Calculated properties

Compound; System; Theory; Remark; Result
a Ge dangling bond (backed by three Ge) near the interface of nitrided GeO2 on Ge(001); 0.9 Å into the Ge from interface 2; HSE06 hybrid DFT; "one site in one model; this method failed its lab check on Si and SiC"; "transition level above valence band of Ge (0/-1) 0.06 eV; transition level below conduction band of Ge (0/-1) 0.60 eV; transition level above valence band of amorphous GeO2 (0/-1) 3.41 eV; transition level below conduction band of amorphous GeO2 (0/-1) 1.78 eV"
three-coordinated Ge defect (2 × Ge, 1 × O neighbors) near the interface of Ge(001) with Al2O3; top interface Al2O3/Ge(001), no. 1, 0.8 Å on the Ge side; HSE06 hybrid DFT; "one site in one model; one charge is only metastable; this method failed its lab check on Si and SiC"; "transition level above valence band of Ge (+1/0) -0.36 eV; transition level below conduction band of Ge (+1/0) 1.02 eV; transition level above valence band of amorphous Al2O3 (+1/0) 1.92 eV; transition level below conduction band of amorphous Al2O3 (+1/0) 3.52 eV"